Simulation summary

Formula; Symmetry; System; Method; Result
ZrSiC₂; R3m; under uniaxial strain of +1.5% in the [0001] direction; PBE; CBM effective mass 0.49 m0
CaZn₅; P6/mmm; -; PBEsol; "second-order elastic constant C33 176.5 GPa; second-order elastic constant C44 50.45 GPa; ν_VRH 0.236; aggregate compressional wave velocity V_P 4.730 km/s; polycrystalline transverse sound velocity 2.782 km/s; Debye temperature from elastic wave velocities 358.6 K"
NbVN₂; P6̄m2; -; PBEsol; cell volume per atom 10 Å³/atom
LaB₆; Pm3̄m; under uniaxial strain of +1% in the [001] direction; PBEsol; "average DOS within approximately ±0.2 eV of the Fermi level 0.132 states/eV per atom; strain energy per atom 1.478 meV/atom; uniaxial stress (tension positive) 4.705 GPa"